Computed values

Q: What does r2SCAN give for an O atom (bonded to 2 Ga and 1 Zn; 2.75 Å from the defect) at interstitial H (charge +1; as a hydroxyl; nearest metals Ga at 2.3 Å, Ga at 2.7 Å, Zn at 2.7 Å, In at 2.8 Å and Zn at 3.0 Å) in non-crystalline InGaZnO4 formed by cooling at 270 kelvin per picosecond (remark: not checked against measurements; a learned potential made the glass; without the cell's charged background, about 0.2 eV higher per unit of positive charge; with the core hole its sign may differ)?
A: The O 1s BE shift (initial state only) vs. mean O BE of the defect-free film is 0.09 eV and the ΔEB(O 1s, initial state) with respect to the same site in the defect-free cell is 0.07 eV.

Task: estimate the r2SCAN result for an O atom (neighbours Ga at 1.80 Å (which has 4 O), In at 2.06 Å (4 O), Zn at 2.06 Å (5 O); 3.22 Å from the defect) at an O vacancy (charge 0; the missing O was bonded to 3 In and 1 Ga; nearest metals Ga at 1.6 Å, In at 1.8 Å, In at 2.4 Å, In at 2.7 Å and In at 3.4 Å) in non-crystalline In–Ga–Zn oxide with [In]:[Ga]:[Zn] = 3:1:1 (remark: not checked against measurements; a learned potential made the glass; with the core hole its sign may differ).
Answer: O 1s BE shift (initial state only) vs. mean O BE of the defect-free film -0.20 eV and ΔEB(O 1s, initial state) with respect to the same site in the defect-free cell -0.42 eV

Q: What does r2SCAN give for an O atom (bonded to 1 In, 2 Ga and 1 Zn; 3.73 Å from the defect) at interstitial H (charge +1; as a hydroxyl; nearest metals Zn at 2.2 Å, Ga at 2.4 Å, Zn at 2.4 Å, In at 2.6 Å and In at 2.8 Å) in non-crystalline In–Ga–Zn oxide with [In]:[Ga]:[Zn] = 2:1:1 (remark: not checked against measurements; a learned potential made the glass; without the cell's charged background, about 0.2 eV higher per unit of positive charge; with the core hole its sign may differ)?
A: The O 1s BE shift (initial state only) vs. mean O BE of the defect-free film is 0.47 eV and the ΔEB(O 1s, initial state) with respect to the same site in the defect-free cell is 0.07 eV.

Q: What does r2SCAN give for an O atom (bonded to 2 In and 1 Ga; 2.72 Å from the defect) at an O vacancy holding two H (charge 0; as two H on metals; the missing O was bonded to 2 In and 1 Ga; nearest metals Ga at 1.8 Å, In at 2.1 Å, In at 2.4 Å, Ga at 3.4 Å and Zn at 3.5 Å) in non-crystalline In–Ga–Zn oxide with [In]:[Ga]:[Zn] = 3:1:2 (remark: not checked against measurements; a learned potential made the glass; with the core hole its sign may differ)?
A: The O 1s BE shift (initial state only) vs. mean O BE of the defect-free film is -0.17 eV and the ΔEB(O 1s, initial state) with respect to the same site in the defect-free cell is -0.18 eV.

Task: estimate the r2SCAN result for an O atom (bonded to 4 In; to 3 In without the defect; 2.79 Å from the defect) at an O vacancy (charge 0; the missing O was bonded to 3 In and 1 Ga; nearest metals Ga at 1.8 Å, In at 2.0 Å, In at 2.4 Å, In at 2.5 Å and Ga at 3.5 Å) in non-crystalline In–Ga–Zn oxide with [In]:[Ga]:[Zn] = 2:1:2 (remark: not checked against measurements; a learned potential made the glass; with the core hole its sign may differ).
Answer: O 1s BE shift (initial state only) vs. mean O BE of the defect-free film -0.41 eV and ΔEB(O 1s, initial state) with respect to the same site in the defect-free cell 0.34 eV

Q: What does r2SCAN give for an O atom (bonded to 3 Ga; 3.81 Å from the defect) at an O vacancy holding two H (charge +2; as one H on metal and a hydroxyl; the missing O was bonded to 1 In and 3 Ga; nearest metals Ga at 1.9 Å, Ga at 2.2 Å, Ga at 2.3 Å, In at 2.5 Å and Ga at 3.6 Å) in a-In-Ga-O (cation ratio In:Ga = 1:5) (remark: not checked against measurements; a learned potential made the glass; without the cell's charged background, about 0.2 eV higher per unit of positive charge; with the core hole its sign may differ)?
A: The O 1s BE shift (initial state only) vs. mean O BE of the defect-free film is 0.23 eV and the ΔEB(O 1s, initial state) with respect to the same site in the defect-free cell is 0.26 eV.

Task: estimate the r2SCAN result for an O atom (bonded to 2 Ga and 1 Zn; 2.56 Å from the defect) at an O vacancy holding one H (charge -1; as H on metal; the missing O was bonded to 1 In and 2 Ga; nearest metals Ga at 1.4 Å, In at 1.9 Å, Ga at 2.1 Å, In at 3.4 Å and Ga at 3.5 Å) in amorphous In-Ga-Zn oxide (In:Ga:Zn = 1:4:1) (remark: not checked against measurements; a learned potential made the glass; metals trap two of the electrons, and in HSE06 such forms are almost never as stable as charge +1; without the cell's charged background, about 0.2 eV higher per unit of positive charge; with the core hole its sign may differ).
Answer: O 1s BE shift (initial state only) vs. mean O BE of the defect-free film 0.02 eV and ΔEB(O 1s, initial state) with respect to the same site in the defect-free cell -0.15 eV

Task: estimate the r2SCAN result for an O atom (bonded to 1 In and 2 Ga; to 1 In, 1 Ga and 1 Zn without the defect; 1.62 Å from the defect) at an O vacancy (charge +2; the missing O was bonded to 1 In and 2 Ga; nearest metals In at 1.8 Å, Ga at 2.1 Å, Ga at 2.9 Å, Zn at 3.2 Å and Ga at 3.3 Å) in non-crystalline In–Ga–Zn oxide with [In]:[Ga]:[Zn] = 1:2:1 (remark: not checked against measurements; a learned potential made the glass; without the cell's charged background, about 0.2 eV higher per unit of positive charge; with the core hole its sign may differ).
Answer: O 1s BE shift (initial state only) vs. mean O BE of the defect-free film 0.43 eV and ΔEB(O 1s, initial state) with respect to the same site in the defect-free cell 0.71 eV

Task: estimate the r2SCAN result for an O atom (bonded to 3 In and 1 Ga; 3.92 Å from the defect) at an O vacancy (charge 0; the missing O was bonded to 1 In and 3 Ga; nearest metals Ga at 1.4 Å, Ga at 1.5 Å, Ga at 2.4 Å, In at 2.4 Å and Ga at 3.2 Å) in amorphous In-Ga-Zn oxide (In:Ga:Zn = 1:3:2) (remark: not checked against measurements; a learned potential made the glass; with the core hole its sign may differ).
Answer: O 1s BE shift (initial state only) vs. mean O BE of the defect-free film 0.09 eV and ΔEB(O 1s, initial state) with respect to the same site in the defect-free cell -0.11 eV

Q: What does r2SCAN give for an O atom (bonded to 1 Ga and 3 Zn; 3.73 Å from the defect) at interstitial H (charge -1; as a hydroxyl; nearest metals Zn at 2.4 Å, Ga at 2.4 Å, Zn at 2.4 Å, Zn at 2.7 Å and Zn at 2.7 Å) in a-Ga-Zn-O (cation ratio Ga:Zn = 1:2) (remark: not checked against measurements; a learned potential made the glass; metals trap two of the electrons, and in HSE06 such forms are almost never as stable as charge +1; without the cell's charged background, about 0.2 eV higher per unit of positive charge; with the core hole its sign may differ)?
A: The O 1s BE shift (initial state only) vs. mean O BE of the defect-free film is 0.14 eV and the ΔEB(O 1s, initial state) with respect to the same site in the defect-free cell is 0.28 eV.

Q: What does r2SCAN give for an O atom (bonded to 4 Zn; 3.02 Å from the defect) at interstitial H (charge -1; as a hydroxyl; nearest metals Zn at 2.4 Å, Zn at 2.4 Å, Zn at 2.6 Å, Zn at 2.6 Å and Zn at 2.7 Å) in a-Ga-Zn-O (cation ratio Ga:Zn = 1:5) (remark: not checked against measurements; a learned potential made the glass; metals trap two of the electrons, and in HSE06 such forms are almost never as stable as charge +1; includes a lasting rearrangement of the glass; without the cell's charged background, about 0.2 eV higher per unit of positive charge; with the core hole its sign may differ)?
A: The O 1s BE shift (initial state only) vs. mean O BE of the defect-free film is -0.28 eV and the ΔEB(O 1s, initial state) with respect to the same site in the defect-free cell is -0.15 eV.

Q: What does r2SCAN give for an O atom (bonded to 1 Ga and 3 Zn; 3.74 Å from the defect) at interstitial H (charge -1; as a hydroxyl; nearest metals Zn at 2.4 Å, Zn at 2.5 Å, In at 2.5 Å, Zn at 2.5 Å and In at 2.9 Å) in non-crystalline In–Ga–Zn oxide with [In]:[Ga]:[Zn] = 5:1:6 (remark: not checked against measurements; a learned potential made the glass; metals trap two of the electrons, and in HSE06 such forms are almost never as stable as charge +1; includes a lasting rearrangement of the glass; without the cell's charged background, about 0.2 eV higher per unit of positive charge; with the core hole its sign may differ)?
A: The O 1s BE shift (initial state only) vs. mean O BE of the defect-free film is 0.17 eV and the ΔEB(O 1s, initial state) with respect to the same site in the defect-free cell is 0.03 eV.

Q: What does r2SCAN give for an O atom (bonded to 3 Ga; 2.55 Å from the defect) at an O vacancy (charge 0; the missing O was bonded to 3 Ga; nearest metals Ga at 1.1 Å, Ga at 1.7 Å, Ga at 2.6 Å, Ga at 3.1 Å and Ga at 3.5 Å) in a-Ga2O3 (remark: not checked against measurements; a learned potential made the glass; with the core hole its sign may differ)?
A: The O 1s BE shift (initial state only) vs. mean O BE of the defect-free film is 0.23 eV and the ΔEB(O 1s, initial state) with respect to the same site in the defect-free cell is 0.36 eV.

Task: estimate the r2SCAN result for an O atom (bonded to 3 In and 1 Zn; 3.55 Å from the defect) at interstitial H (charge -1; as a hydroxyl; nearest metals Zn at 2.2 Å, Zn at 2.4 Å, Zn at 2.4 Å, Ga at 2.6 Å and In at 2.9 Å) in non-crystalline In–Ga–Zn oxide with [In]:[Ga]:[Zn] = 1:1:4 (remark: not checked against measurements; a learned potential made the glass; it may ionize in a larger cell; metals trap two of the electrons, and in HSE06 such forms are almost never as stable as charge +1; without the cell's charged background, about 0.2 eV higher per unit of positive charge; with the core hole its sign may differ).
Answer: O 1s BE shift (initial state only) vs. mean O BE of the defect-free film -0.38 eV and ΔEB(O 1s, initial state) with respect to the same site in the defect-free cell -0.58 eV

Task: estimate the r2SCAN result for an O atom (bonded to 2 In and 1 Ga; 3.18 Å from the defect) at an O vacancy (charge +2; the missing O was bonded to 3 In and 1 Ga; nearest metals In at 2.2 Å, In at 2.3 Å, In at 2.4 Å, Ga at 2.4 Å and In at 3.1 Å) in amorphous In-Ga-Zn oxide (In:Ga:Zn = 4:1:1) (remark: not checked against measurements; a learned potential made the glass; without the cell's charged background, about 0.2 eV higher per unit of positive charge; with the core hole its sign may differ).
Answer: O 1s BE shift (initial state only) vs. mean O BE of the defect-free film 0.20 eV and ΔEB(O 1s, initial state) with respect to the same site in the defect-free cell 0.39 eV

Task: estimate the r2SCAN result for an O atom (bonded to 1 In and 3 Zn; 3.47 Å from the defect) at interstitial H (charge -1; as a hydroxyl; nearest metals Zn at 2.2 Å, In at 2.6 Å, Zn at 2.9 Å, In at 3.1 Å and In at 3.1 Å) in a-In-Zn-O (cation ratio In:Zn = 2:1) (remark: not checked against measurements; a learned potential made the glass; the structure isn't a minimum in HSE06; it may ionize in a larger cell; metals trap two of the electrons, and in HSE06 such forms are almost never as stable as charge +1; includes a lasting rearrangement of the glass; without the cell's charged background, about 0.2 eV higher per unit of positive charge; with the core hole its sign may differ).
Answer: O 1s BE shift (initial state only) vs. mean O BE of the defect-free film -0.35 eV and ΔEB(O 1s, initial state) with respect to the same site in the defect-free cell 0.10 eV

Task: estimate the r2SCAN result for an O atom (bonded to 2 In, 1 Ga and 1 Zn; 3.18 Å from the defect) at interstitial H (charge -1; as a hydroxyl; nearest metals Ga at 2.3 Å, Zn at 2.4 Å, Zn at 2.7 Å, Zn at 2.8 Å and In at 3.0 Å) in non-crystalline In–Ga–Zn oxide with [In]:[Ga]:[Zn] = 1:3:6 (remark: not checked against measurements; a learned potential made the glass; metals trap two of the electrons, and in HSE06 such forms are almost never as stable as charge +1; without the cell's charged background, about 0.2 eV higher per unit of positive charge; with the core hole its sign may differ).
Answer: O 1s BE shift (initial state only) vs. mean O BE of the defect-free film 0.40 eV and ΔEB(O 1s, initial state) with respect to the same site in the defect-free cell 0.13 eV